Simulation summary

crystal & system & theory & mean r(Rh–C) [Å] & smallest intermolecular H–H separation [Å] & intermolecular d_min(C···H) [Å] & smallest intermolecular C–C separation [Å] \\
\hline
solid Rh(C10H16)(C5Me5) (C10H16 has SMILES CC1=C(C)C(C)C(C)=C1C) & crystalline molecular solid, Pbca phase, Z = 8 per primitive cell & rev-vdW-DF2 & 2.188 & 2.18 & 2.78 & 3.65 \\